Calculated properties

When BaMg₂As₂O₈ (R3̄) (pressurized to 6 GPa) is calculated with GGA-PBEsol, the volume is 11.8 Å³/atom.
When Ni₆Ge₂Si (P6̄2m) (+1% (0001) biaxial strain) is calculated with GGA-PBEsol, the volume is 11.3 Å³/atom.